First-principles data

AgF3Li2 (P-3m1) was studied in PBEsol, where its electron effective mass equals 1.02 electron masses.
AgCrRh6 (P4/mmm) was studied in r2SCAN, where its bulk modulus equals 225 GPa.
Within rVV10, LiRuS3 (R-3) is found to have a volume of 17.7 Å³ per atom.
Within vdW-DF, B3La2V2 (C2/m) (remark: doubtful: it includes the strain energy of another functional's geometry) is found to have a formation energy of -0.12 eV per atom.
C2N4O4Se3 (C2/c) was studied in SevenNet-0+D3(BJ) (machine-learned potential), where its formation energy equals 0.24 eV per atom.
Within r2SCAN, Pb2SSeSnTe (Cmcm) is found to have a volume of 30.1 Å³ per atom.
AgPd5 (P4/mmm) was studied in vdW-DF3-opt1, where its density of states within about 0.2 eV of the Fermi level equals 1.738 states/eV per atom.
Ca2RuPdZn (Imm2) was studied in r2SCAN, where its calculated band gap equals 0.00 eV.
Within PET-OMat-S (machine-learned potential), CuInSnTeSe3 (P1) (+2.4% uniaxial strain along [010]) is found to have a volume of 29.3 Å³ per atom.
Within PBEsol, RbAu2PSe4 (I222) (+1.5% biaxial strain in the (001) plane) is found to have an electron effective mass of 0.77 electron masses.
Within PBEsol, AlCu10Pt (P-62m) is found to have a reflectance at 589 nm of 68.10 %, an extinction coefficient at 589 nm of 3.840, a refractive index at 193 nm of 1.303 and an extinction coefficient at 193 nm of 1.687.
hexagonal close-packed Nb was studied in RPA@r2SCAN, where its energy relative to the bcc structure equals 285.9 meV/atom.